PBEsol + Kubo-Greenwood run on Co35Ta65 (amorphous), MQ model, ferromagnetic initialisation, without lattice vibrations, both spin channels conducting in parallel (remark: this method missed its lab check on glasses; spin mixing could raise it; a learned potential made the glass) finished: residual dc resistivity = 134 uOhm cm